Simulation summary

Crystal, Symmetry, Method, Result
Na2Cr2SnS6, C2/m, DFT-r2SCAN, absolute local spin moment on Cr including SOC 2.76 μB
TlCuRhCl6, C2, r2SCAN+U+rVV10, absolute local spin moment on Cu including SOC 0.58 μB
K3Mn2SnBr9, P-3m1, r2SCAN+U+rVV10, absolute local spin moment on Mn including SOC 4.49 μB
RbIrWO6, Imma, DFT-r2SCAN, absolute local spin moment on Ir including SOC 0.53 μB
Rb2NbI5Br, I4mm, r2SCAN+rVV10, absolute local spin moment on Nb including SOC 0.67 μB
CsZnUTe3, Cmcm, r2SCAN+rVV10, absolute local spin moment on U including SOC 2.68 μB; net spin magnetic moment including spin–orbit interaction 2.89 μB per formula unit
YbSe2, P4/nmm, DFT-r2SCAN, absolute local spin moment on Yb including SOC 0.34 μB; net spin magnetic moment including spin–orbit interaction 0.41 μB per formula unit
Rb4LiPa3S8, R-3m, r2SCAN+rVV10, absolute local spin moment on Pa including SOC 0.93 μB; net spin magnetic moment including spin–orbit interaction 3.75 μB per formula unit